Calculated properties

Task: estimate the r2SCAN meta-GGA result for CuAg5Zn2 (Amm2).
Answer: mean Bader basin volume (Cu) 13.7 Å³, mean Bader basin volume (Ag) 17.1 Å³ and mean Bader basin volume (Zn) 13.3 Å³

Q: What does r2SCAN meta-GGA give for orthorhombic Zr$_2$Hf (Cmcm, orthorhombic)?
A: The mean Bader basin volume (Hf) is 25.2 Å³ and the mean Bader basin volume (Zr) is 22.0 Å³.

Q: What does r2SCAN meta-GGA give for Ba2NiPt4Sb3 (P-4m2)?
A: The mean Bader basin volume (Ba) is 24.7 Å³, the mean Bader basin volume (Ni) is 15.1 Å³, the mean Bader basin volume (Pt) is 25.0 Å³ and the mean Bader basin volume (Sb) is 22.2 Å³.

Task: estimate the r2SCAN meta-GGA result for tetragonal Al$_2$FeTi$_2$ (I4$_1$/amd, tetragonal).
Answer: mean Bader basin volume (Ti) 11.7 Å³, mean Bader basin volume (Fe) 24.5 Å³ and mean Bader basin volume (Al) 15.2 Å³

Q: What does r²SCAN+rVV10 give for triclinic ZrIn$_2$CsCl$_8$ (P$\bar{1}$, triclinic)?
A: The mean Bader basin volume (Cs) is 37.5 Å³, the mean Bader basin volume (In) is 23.4 Å³, the mean Bader basin volume (Zr) is 11.7 Å³ and the mean Bader basin volume (Cl) is 31.6 Å³.

Q: What does r²SCAN+U give for monoclinic NpNaRb$_2$Cl$_6$ (P2$_1$/c, monoclinic)?
A: The mean Bader basin volume (Rb) is 29.2 Å³, the mean Bader basin volume (Na) is 9.3 Å³, the mean Bader basin volume (Np) is 20.9 Å³ and the mean Bader basin volume (Cl) is 36.6 Å³.

Q: What does r2SCAN meta-GGA give for Y3RhAg2 (P-3m1)?
A: The mean Bader basin volume (Y) is 16.2 Å³, the mean Bader basin volume (Rh) is 30.9 Å³ and the mean Bader basin volume (Ag) is 27.4 Å³.

Task: estimate the r2SCAN meta-GGA result for monoclinic Ni$_7$Si$_3$ (C2/m, monoclinic).
Answer: mean Bader basin volume (Ni) 10.7 Å³ and mean Bader basin volume (Si) 10.3 Å³